Calculated properties

Q: What does harmonic transition-state theory on RPBE//rev-vdW-DF2 give for the Langmuir–Hinshelwood step Al(CH3)(a) + H(a) → Al(a) + CH4(a) on the (0001) face of Co?
A: The log10 of the forward rate coefficient in s⁻¹ per surface site at 200 °C, for unit coverages of the reactants is -9.1, the log10 of the forward rate coefficient in s⁻¹ per surface site at 300 °C, for unit coverages of the reactants is -5.3, the log10 of the forward rate coefficient in s⁻¹ per surface site at 400 °C, for unit coverages of the reactants is -2.7 and the log10 of the backward rate constant in site⁻¹ s⁻¹ at 300 °C and unit coverages is 0.1.